First-principles data

At the r2SCAN+rVV10 level, Sr2CaIn2Bi4 (space group C2/m) shows a reflectance (450 nm) of 49 %, a reflectance (550 nm) of 42 %, a reflectance (633 nm) of 42 % and a reflectance (650 nm) of 42 %. At the r²SCAN level, La2Mo2Ge2C (space group C2/m) shows a reflectance (450 nm) of 48 %, a reflectance (550 nm) of 48 %, a reflectance (633 nm) of 49 % and a reflectance (650 nm) of 49 %.